Calculated properties

| compound | space group | method | cell volume per atom [Å3/atom] |
|---|---|---|---|
| IrNiCuAl | F4̄3m, cubic | WC | 12 |